Calculated properties

crystal, symmetry, method, "Eg,dir − Eg (HSE06+SOC) [eV]", Eg(HSE06) − Eg(HSE06+SOC) [eV]
ZnBeTe2, R3m, HSE06 with spin-orbit coupling, 0.44, 0.32